We ran LAK on r²SCAN geometries on a Zn atom (bonded to 5 O; to 4 O without the defect; 2.59 Å from the defect) at interstitial H (charge -1; as a hydroxyl; nearest metals Ga at 2.4 Å, Zn at 2.6 Å, Ga at 2.6 Å, In at 2.7 Å and In at 2.9 Å) in non-crystalline InGaZnO$_4$ formed by cooling at 3 kelvin per picosecond (remark: such values missed their lab check; a learned potential made the glass; metals trap two of the electrons, and in HSE06 such forms are almost never as stable as charge +1; includes a lasting rearrangement of the glass) and found that its quadrupole coupling C_Q of ⁶⁷Zn is 25.7 MHz.